First-principles data

* Hf2PSe(11-20) surface [#160], 3.6 Å film: PBEsol (remark: doubtful) density of states within about 0.2 eV of the Fermi energy 0.494 states/eV per atom